Calculated properties

crystal & theory & remark & formation energy when neutral (Mo-rich, with Pt from fcc Pt) [eV] & formation energy when neutral (S-rich, with Pt from fcc Pt) [eV] \\
\hline
Pt on S's site in free-standing monolayer 2H-MoS2 & r2SCAN+rVV10 & a lower bound, as the guest's own compounds aren't counted; not checked against measurements & 1.89 & 3.28 \\